[r2SCAN+D3(BJ)] C18H12N2S2 (P-1), at a pressure of 4 GPa (remark: doubtful: the cell's symmetry or starting geometry may have kept it from a lower structure): (V − V0)/V0 = -15.90 %
[r2SCAN] CuInGe2O6 (R3), fixed CuInSn2O6 cell: mean nearest-neighbour (NN) spacing = 2.015 Å, mean Ge-site bond distance (CN = 6) = 2.002 Å